bare Ir(111), surface Ir atom (bonded to 9 Ir, and to Co of the adsorbate; level with the adsorbate-free surface's top heavy atom) beside intact adsorbed CoCp(CO)2, coverage 0.98 per nm² by PBEsol ΔSCF on r2SCAN+rVV10 geometries (remark: its lab check passed, but had no case like this; partly dissociated, with a bond stretched by over 18%; at best metastable, as a reacted form is lower) -> core-level Ir 4f7/2 binding energy (from the Fermi level, calibrated to one measured line) 60.39 eV, core-level Ir 4f7/2 binding-energy shift (relative to the substrate's own line) -0.42 eV